Simulation summary

Q: What does DFT-PBEsol give for NbSiC<sub>2</sub> (space group P3m1, No. 156) ([1-100] axis strained uniaxially by +0.75%)?
A: The strain averaged over the two transverse directions is -0.182 %.

Task: estimate the DFT-PBEsol result for wurtzite GaP ([1-100] axis strained uniaxially by +1.5%).
Answer: strain averaged over the two transverse directions -0.318 %

Task: estimate the DFT-PBEsol result for YSc<sub>4</sub>N<sub>5</sub> (space group R-3m, No. 166) ([0001] axis strained uniaxially by -0.5%).
Answer: strain averaged over the two transverse directions 0.099 %

Task: estimate the DFT-PBEsol result for MgSnCSe (space group R3m, No. 160) ([11-20] axis strained uniaxially by -0.8%).
Answer: strain averaged over the two transverse directions 0.245 %

Q: What does DFT-PBEsol give for Ga<sub>2</sub>AlN<sub>2</sub>As (space group P3m1, No. 156) ([11-20] axis strained uniaxially by +2.4%)?
A: The strain averaged over the two transverse directions is -0.557 %.

Task: estimate the DFT-PBE result for W<sub>3</sub>MoB<sub>8</sub> (space group P3m1, No. 156) ([0001] axis strained uniaxially by -1.6%).
Answer: strain averaged over the two transverse directions 0.380 %

Task: estimate the DFT-PBEsol result for tetragonal perovskite BaTiO<sub>3</sub> ([110] axis strained uniaxially by +2.4%).
Answer: strain averaged over the two transverse directions -0.753 %

Task: estimate the DFT-PBEsol result for C15 ZrZn<sub>2</sub> (space group Fd-3m, No. 227) ([001] axis strained uniaxially by -3%) (remark: doubtful).
Answer: strain averaged over the two transverse directions 0.917 %

Task: estimate the DFT-PBEsol result for Hf<sub>2</sub>Mo<sub>2</sub>CN<sub>3</sub> (space group P-6m2, No. 187) ([11-20] axis strained uniaxially by -1.5%).
Answer: strain averaged over the two transverse directions 0.337 %

Q: What does DFT-PBEsol give for Sr2Cu3O4Br2 (space group I4/mmm) (+1% uniaxial strain along [001])?
A: The strain averaged over the two transverse directions is -0.093 %.

Q: What does DFT-PBEsol give for MnFePtNi9 (space group Amm2) (+4.5% uniaxial strain along [100]) (remark: doubtful)?
A: The strain averaged over the two transverse directions is -1.517 %.

Q: What does DFT-PBE give for Ga<sub>2</sub>InN<sub>3</sub> (space group P-3m1, No. 164) ([11-20] axis strained uniaxially by -1%)?
A: The strain averaged over the two transverse directions is 0.285 %.